Calculated properties

PBEsol predicts that a (0001)-oriented film of Au4Nb (approx. thickness: 12 Å, orientation: {111} (parent cubic basis)) has a lattice constant a of 2.887 Å and a mean distance to the nearest neighbour of 2.866 Å.
PBEsol gives Zn substituting for Cu in delafossite CuFeO2 [R-3m] (25% Zn) (remark: doubtful: the cells may be in different spin or electronic states, so their differences needn't come from the stated change) a net spin moment of the cell of 14.63 μB and a largest spin moment on one atom of 3.485 μB.